Computed values

| Crystal | Symmetry | Theory | Result |
|---|---|---|---|
| RbAgCoCl4 | P2_1/m | r²SCAN+U+rVV10 | electron density of states mass 9.7 m_e; effective density of conduction states at 300 K 7.6e+20 per cm³; distance to the next conduction band of its spin 0.13 eV; hole mass 4.0 m_e; hole density of states mass 8.8 m_e; effective density of valence states at 300 K 6.5e+20 per cm³ |
| La3ScSe6 | Cmc21 | r²SCAN+rVV10 | electron density of states mass 3.9 m_e; effective density of conduction states at 300 K 1.9e+20 per cm³; distance to the next conduction band 0.03 eV; hole mass 2.4 m_e; hole density of states mass 4.6 m_e; effective density of valence states at 300 K 2.4e+20 per cm³ |
| Rb3UPu2Te6 | C2/m | r²SCAN+rVV10 | electron density of states mass 6.5 m_e; effective density of conduction states at 300 K 4.1e+20 per cm³; distance to the next conduction band of its spin 0.01 eV; distance to the conduction bottom of the other spin 1.00 eV; hole mass 3.4 m_e; hole density of states mass 2.8 m_e |
| C13H10ClNO | P-1 | r²SCAN+rVV10 | electron density of states mass 11 m_e; effective density of conduction states at 300 K 9.1e+20 per cm³; distance to the next conduction band 0.00 eV; hole mass 8.7 m_e; hole density of states mass 6.5 m_e; effective density of valence states at 300 K 4.1e+20 per cm³ |
| Rb5I4Br | I4/mmm | r²SCAN+rVV10 | electron density of states mass 0.36 m_e; effective density of conduction states at 300 K 5.5e+18 per cm³; distance to the next conduction band 0.53 eV; hole mass 2.6 m_e; hole density of states mass 3.9 m_e; effective density of valence states at 300 K 2e+20 per cm³ |
| K2NpTaO6 | Fm-3m | r²SCAN | electron density of states mass 8.6 m_e; effective density of conduction states at 300 K 6.3e+20 per cm³; distance to the next conduction band of its spin 0.00 eV; hole mass 2.7 m_e; hole density of states mass 3.5 m_e; effective density of valence states at 300 K 1.6e+20 per cm³ |
| Li4Tb3ErS8 | R-3m | r²SCAN | electron density of states mass 0.83 m_e; effective density of conduction states at 300 K 1.9e+19 per cm³; distance to the next conduction band 0.02 eV; hole mass 0.96 m_e; hole density of states mass 2.7 m_e; effective density of valence states at 300 K 1.1e+20 per cm³ |
| Cm3NbO7 | Cmcm | r²SCAN | electron density of states mass 5.5 m_e; effective density of conduction states at 300 K 3.2e+20 per cm³; distance to the next conduction band of its spin 0.00 eV; hole mass 23 m_e; hole density of states mass 25 m_e; effective density of valence states at 300 K 3.1e+21 per cm³ |
| ZnCoAl4O8 | F-43m | r²SCAN+U | electron density of states mass 1.4 m_e; effective density of conduction states at 300 K 4.1e+19 per cm³; distance to the next conduction band of its spin 0.09 eV; hole mass 7.3 m_e; hole density of states mass 6.7 m_e; effective density of valence states at 300 K 4.3e+20 per cm³ |
| SrCoCmO4 | I4mm | r²SCAN+U | electron density of states mass 2.2 m_e; effective density of conduction states at 300 K 8.3e+19 per cm³; distance to the next conduction band of its spin 0.56 eV; hole mass 3.3 m_e; hole density of states mass 5.2 m_e; effective density of valence states at 300 K 3e+20 per cm³ |
| RaMnO2 | P3_121 | r²SCAN+U | electron density of states mass 0.51 m_e; effective density of conduction states at 300 K 9.2e+18 per cm³; distance to the next conduction band of its spin 0.53 eV; hole mass 8.9 m_e; hole density of states mass 8.8 m_e; effective density of valence states at 300 K 6.5e+20 per cm³ |
| Bi2SnSe4 | Cmcm | r²SCAN+rVV10 | electron density of states mass 0.35 m_e; effective density of conduction states at 300 K 5.3e+18 per cm³; distance to the next conduction band 0.03 eV; hole mass 0.40 m_e; hole density of states mass 0.91 m_e; effective density of valence states at 300 K 2.2e+19 per cm³ |
| LiPuBr3 | P21/m | r²SCAN+rVV10 | electron density of states mass 11 m_e; effective density of conduction states at 300 K 9.6e+20 per cm³; distance to the next conduction band of its spin 0.00 eV; distance to the conduction bottom of the other spin 0.96 eV; hole mass 3.3 m_e; hole density of states mass 2.6 m_e |
| MgBeB14 | Imma | r²SCAN | electron density of states mass 1.4 m_e; effective density of conduction states at 300 K 4e+19 per cm³; distance to the next conduction band 1.32 eV; hole mass 0.84 m_e; hole density of states mass 2.1 m_e; effective density of valence states at 300 K 7.6e+19 per cm³ |
| Ac2GeMoO8 | I-4 | r²SCAN | electron density of states mass 9.8 m_e; effective density of conduction states at 300 K 7.7e+20 per cm³; distance to the next conduction band 0.08 eV; hole mass 7.6 m_e; hole density of states mass 17 m_e; effective density of valence states at 300 K 1.8e+21 per cm³ |
| SrLaON | P4/mmm | r²SCAN | electron density of states mass 0.51 m_e; effective density of conduction states at 300 K 9.1e+18 per cm³; distance to the next conduction band 2.38 eV; hole mass 0.65 m_e; hole density of states mass 1.4 m_e; effective density of valence states at 300 K 4.4e+19 per cm³ |
| BaMo2O3(PO4)(P2O7) | Cc | r²SCAN+U | electron density of states mass 7.1 m_e; effective density of conduction states at 300 K 4.7e+20 per cm³; distance to the next conduction band of its spin 0.00 eV; distance to the conduction bottom of the other spin 0.10 eV; hole mass 2.3 m_e; hole density of states mass 1.6 m_e |
| half-Heusler ZrNiSn | F-43m | r²SCAN | electron density of states mass 1.7 m_e; effective density of conduction states at 300 K 5.7e+19 per cm³; distance to the next conduction band 1.41 eV; hole mass 0.89 m_e; hole density of states mass 3.1 m_e; effective density of valence states at 300 K 1.4e+20 per cm³ |
| K3PbMn2Cl9 | P-3m1 | r²SCAN+U+rVV10 | electron density of states mass 4.0 m_e; effective density of conduction states at 300 K 2e+20 per cm³; distance to the next conduction band of its spin 0.34 eV; hole mass 2.4 m_e; hole density of states mass 3.6 m_e; effective density of valence states at 300 K 1.7e+20 per cm³ |
| AgGaO2 | I-42d | r²SCAN | electron density of states mass 0.22 m_e; effective density of conduction states at 300 K 2.5e+18 per cm³; hole mass 3.4 m_e; hole density of states mass 14 m_e; effective density of valence states at 300 K 1.4e+21 per cm³; distance to the next valence band 0.12 eV |
| K3Mg2PaSe6 | C2/m | r²SCAN+rVV10 | electron density of states mass 26 m_e; effective density of conduction states at 300 K 3.4e+21 per cm³; distance to the next conduction band 0.16 eV; hole mass 1.3 m_e; hole density of states mass 2.8 m_e; effective density of valence states at 300 K 1.2e+20 per cm³ |
| Y4Ga2O9 | P2_1/c | r²SCAN | electron density of states mass 0.49 m_e; effective density of conduction states at 300 K 8.6e+18 per cm³; distance to the next conduction band 0.87 eV; hole mass 1.8 m_e; hole density of states mass 2.6 m_e; effective density of valence states at 300 K 1e+20 per cm³ |
| Mg3(BO3)F3 | P63/m | r²SCAN | electron density of states mass 0.52 m_e; effective density of conduction states at 300 K 9.3e+18 per cm³; distance to the next conduction band 1.75 eV; hole mass 47 m_e; hole density of states mass 37 m_e; effective density of valence states at 300 K 5.6e+21 per cm³ |
| Li3AuSe2 | Ibam | r²SCAN | electron density of states mass 0.62 m_e; effective density of conduction states at 300 K 1.2e+19 per cm³; distance to the next conduction band 0.36 eV; hole mass 0.78 m_e; hole density of states mass 1.2 m_e; effective density of valence states at 300 K 3.3e+19 per cm³ |
| BaCu2P2Se6 | P-1 | r²SCAN+rVV10 | electron density of states mass 1.1 m_e; effective density of conduction states at 300 K 2.8e+19 per cm³; distance to the next conduction band 0.61 eV; hole mass 2.0 m_e; hole density of states mass 3.9 m_e; effective density of valence states at 300 K 1.9e+20 per cm³ |
| Sr2VMoO6 | Cmme | r²SCAN+U | electron density of states mass 2.2 m_e; effective density of conduction states at 300 K 8.2e+19 per cm³; distance to the next conduction band of its spin 0.00 eV; hole mass 2.7 m_e; hole density of states mass 3.7 m_e; effective density of valence states at 300 K 1.8e+20 per cm³ |
| LiScW2O8 | C2/c | r²SCAN | electron density of states mass 4.2 m_e; effective density of conduction states at 300 K 2.1e+20 per cm³; distance to the next conduction band 0.18 eV; hole mass 4.4 m_e; hole density of states mass 8.3 m_e; effective density of valence states at 300 K 6e+20 per cm³ |
| BaGdF5 | C2/c | r²SCAN | electron density of states mass 32 m_e; effective density of conduction states at 300 K 4.6e+21 per cm³; distance to the next conduction band of its spin 0.00 eV; distance to the conduction bottom of the other spin 1.21 eV; hole mass 14 m_e; hole density of states mass 7.0 m_e |
| Ba2ZrSnO6 | Fm-3m | r²SCAN | electron density of states mass 0.96 m_e; effective density of conduction states at 300 K 2.4e+19 per cm³; distance to the next conduction band 0.48 eV; hole mass 2.0 m_e; hole density of states mass 6.7 m_e; effective density of valence states at 300 K 4.4e+20 per cm³ |
| Sr3Fe2MoO9 | C2/m | r²SCAN+U | electron density of states mass 4.0 m_e; effective density of conduction states at 300 K 2e+20 per cm³; distance to the next conduction band of its spin 0.11 eV; hole mass 1.4 m_e; hole density of states mass 3.4 m_e; effective density of valence states at 300 K 1.6e+20 per cm³ |
| Sr3GeO | Pnma | r²SCAN+rVV10 | electron density of states mass 0.29 m_e; effective density of conduction states at 300 K 3.8e+18 per cm³; distance to the next conduction band 0.00 eV; hole mass 0.27 m_e; hole density of states mass 0.43 m_e; effective density of valence states at 300 K 7.1e+18 per cm³ |
| CaFeB14 | Imma | r²SCAN | electron density of states mass 0.85 m_e; effective density of conduction states at 300 K 2e+19 per cm³; distance to the next conduction band of its spin 0.00 eV; hole mass 6.1 m_e; hole density of states mass 8.4 m_e; effective density of valence states at 300 K 6.1e+20 per cm³ |